First-principles data

r2SCAN meta-GGA gives trigonal RbGeIO6 (space group P312) an electron Frohlich coupling of 2.89, an electron polaron binding of 149 meV, an electron polaron mass of 1.2 m_e and a mean longitudinal polar phonon of 50 meV. r2SCAN meta-GGA predicts that rhombohedral NiFeZr2Sb2 (space group R3m) has an isochoric specific heat at 298 K of 0.258 J/(g K).